Simulation summary

At the DFT-r2SCAN level, Hf_Sc in AlPt3Sc2 in R-3m (25% Hf-doped) shows a density of electronic states g(E) within roughly 0.4 eV on either side of the Fermi level of 0.525 states/eV per atom.